DFT results

With PET-MAD-S 1.6 (machine-learned potential), we obtain for the (001) surface of B20 NiSi (space group P213) (4.5 Å film) a surface energy σ of 1.11 J/m^2.